* rhombohedral Au6SnGe3Si6P12 (R3m): r2SCAN meta-GGA net magnetic moment 0.00 μB per atom
* hexagonal Li5HfTa6O12F3 (P-6c2): r2SCAN meta-GGA net magnetic moment 0.00 μB per atom
* monoclinic BaSbAs (P2_1/m): r2SCAN+rVV10 net magnetic moment 0.00 μB per atom
* orthorhombic BiInS3 (Pnma): r2SCAN meta-GGA net magnetic moment 0.00 μB per atom
* orthorhombic K2Hf3O6(O2) (Pmmn): r2SCAN0 net magnetic moment 0.00 μB per atom
* tetragonal TaMo2O6 (P4_2nm): r2SCAN+U net magnetic moment 0.00 μB per atom
* Li3C20Cl (Cmmm): r2SCAN meta-GGA net magnetic moment 0.00 μB per atom
* half-Heusler ZrNiSn (F-43m): r2SCAN+rVV10 net magnetic moment 0.00 μB per atom
* tetragonal Mg2Hg2Te3I2 (I-4m2): rev-vdW-DF2 net magnetic moment 0.00 μB per atom
* rhombohedral Zr3TiO4S4 (R3): r2SCAN meta-GGA net magnetic moment 0.00 μB per atom
* rhombohedral MgMo6O12 (R-3): r2SCAN meta-GGA net magnetic moment 0.00 μB per atom
* rhombohedral YBi6S4 (R-3m): r2SCAN meta-GGA net magnetic moment 0.00 μB per atom
* Li2Mg3Ge2Te6 (R-3m): r2SCAN+rVV10 net magnetic moment 0.00 μB per atom
* cubic Sc2IrZn (Fm-3m): DFT (PBEsol) net magnetic moment 0.00 μB per atom
* tetragonal CuAuAl2Te4 (I-42m): r2SCAN+rVV10 net magnetic moment 0.00 μB per atom
* HfGeBr6 (R3): r2SCAN meta-GGA net magnetic moment 0.00 μB per atom